Cr3BeSiB4 (space group Imm2) was studied in r2SCAN meta-GGA, where its Allen-Dynes logarithmic average frequency ωln calculated with the r2SCAN functional equals 32.0 meV, its r2SCAN London penetration depth λL in the clean limit equals 70 nm, its intrinsic coherence length ξ0 from r²SCAN equals 443 nm, its superconducting gap variation over the Fermi surface (r2SCAN) equals 122 % and its electron–phonon coupling constant times mean square phonon energy in r2SCAN equals 634 meV².